Computed values

r2SCAN predicts that orthorhombic CaHfO3 (Pnma) has a D_calc of 6.97 g/cm^3, a decomposition energy (negative if stable) of -38 meV atom⁻¹ and an E_coh per atom of 7.05 eV per atom. r²SCAN+U gives AgFe₂OF₅ (Imm2) a largest atom-resolved magnetic moment of 3.86 μB, a saturation magnetisation μ_0M_s of 0.00 T and a ferromagnetic stabilization energy relative to the lowest competing magnetic order of -208 meV per magnetic atom. r²SCAN+D4 gives PS₄ (P1) a heat of formation of -0.10 eV per atom. Measurements on Na2TeO4 (orthorhombic, Pbcn) find a density of 4.28 g/cm³ (measured density). PBE predicts that Na₂TeO₄ (C2/c) has a D_calc of 4.02 g/cm^3, a decomposition energy (negative if stable) of 30 meV atom⁻¹ and an E_coh per atom of 3.81 eV per atom. r²SCAN+D3 gives KAgLa2S4 (Cmcm) a D_calc of 4.33 g/cm^3. r²SCAN0 predicts that BaF₂ (P4/nmm) has a magnetic moment per atom of 0.00 Bohr magnetons per atom. r²SCAN+U+rVV10 predicts that Cs₂MnI₆ (Fm-3m) has a calculated electronic band gap of 0.00 eV. r²SCAN+rVV10 gives CsZrBr₃ (P-6m2) a D_calc of 4.74 g/cm^3 and an E_coh per atom of 3.89 eV per atom. r2SCAN predicts that ZnCrSe₂ (P3m1) has an atomic volume of 21.4 Å3/atom. r²SCAN+rVV10 gives Ca₂Mn₂SbAs₃ (Imm2) an atomic volume of 22.0 Å3/atom. In the lab, SnS (Pnma) shows a shear modulus of 14.5 GPa (ultrasonic pulse echo) and a Young's modulus of 39.6 GPa (ultrasonic pulse echo). r²SCAN+rVV10 predicts that rock-salt SnS (Fm-3m) has a G of 34 GPa and an E of 86 GPa. r2SCAN predicts that AgCo₂SeCl₃ (P-4m2) has a D_calc of 4.20 g/cm^3, a decomposition energy (negative if stable) of 79 meV atom⁻¹, an E_coh per atom of 3.33 eV per atom and a density of states at the Fermi level of 0.22 per eV per atom. r²SCAN+U predicts that FeGeO₃(OH) (Pm) has a calculated E_g^dir of 2.69 eV. r²SCAN+D4, harmonic gives Ta₂NbBr₇ (I4/mmm) a minimum optical phonon frequency at q = 0 (r2SCAN, imaginary given as negative) of 44 cm-1, a highest optical phonon frequency at the Gamma point calculated with r2SCAN without LO/TO splitting of 283 cm-1, a lowest wavenumber of the cell-doubling phonons calculated with r2SCAN (negative if imaginary) of 9 cm-1, a largest imaginary phonon frequency (r2SCAN, given as negative, 0 if none) of 0 cm-1, a phonon cutoff frequency from r2SCAN of 289 cm-1 and a centre of gravity of the r²SCAN vibrational density of states of 139 cm-1. r2SCAN gives Sr₁₅Ni₃N₂ (P-3m1) an atomic volume of 39.5 Å3/atom. r2SCAN predicts that CsCuF₃ (I4/mcm) has a heat of formation of -2.35 eV per atom.